First-principles data

When the Si2Cl6 adsorbate on the Si termination of hexagonal MoSi2(10-11) is calculated with r²SCAN+rVV10//rev-vdW-DF2 (remark: the same calculation in rev-vdW-DF2 missed its lab check on binding energies), the harmonic free energy of adsorption at 10 Pa (200 °C) is 0.74 eV, the harmonic free energy of adsorption at 10 Pa (300 °C) is 1.00 eV and the harmonic free energy of adsorption at 10 Pa (400 °C) is 1.25 eV.

When tricarbonyl(2,3-dimethylbutadiene)ruthenium adsorbed on a full inhibitor layer of butanethiol (bound by BuSH → C4H9S* + ½ H2; 5.6 per nm²), less one molecule per cell, on clean (100) surface of TiN (1.78 nm² cell) is calculated with r²SCAN+rVV10 (remark: its electronic state is in doubt; the reference layer relaxed to a lower form), the shortest distance from the molecule's O to an inhibitor's H is 2.46 Å, the height of the precursor's Ru above the undisturbed layer's top heavy atom is 2.1 Å and the net Bader charge of the adsorbed molecule is -0.01 e.

When gaseous WSF4⁺ (doublet, cation of: tetrafluorosulfidotungsten) is calculated with ωB97X-D3(BJ), the Hirshfeld charge on the W atom is 1.06 e, the Hirshfeld charge on the S atom is 0.26 e, the least positive Hirshfeld charge on one F atom is -0.09 e, the most positive Hirshfeld charge on one F atom is -0.07 e, the Hirshfeld spin population on the W atom is 0.02 and the Hirshfeld spin population on the S atom is 0.89.

We ran hybrid DFT (HSE06) on the O vacancy in TiN(001)/m-HfO2(010)/TiN(001) (4.2 Å from the electrode's outer plane at interface 2, in the monoclinic HfO2, at a site bonded to 3 Hf, 9.4×10¹³ per cm²) (remark: one site in one model; includes another atom's leaving its site) and found that its number of Bader electrons that the electrode gains from the defect is 1.03 and its shortest distance across the vacancy, Hf-Hf is 3.29 Å.